r2SCAN gives 4H-SiC, doped with 10^18.4 cm⁻³ Al, grown at 1600 °C with anion share 0.8 (remark: an upper limit) a log10 of the compensating charge concentration in cm⁻³ of 12.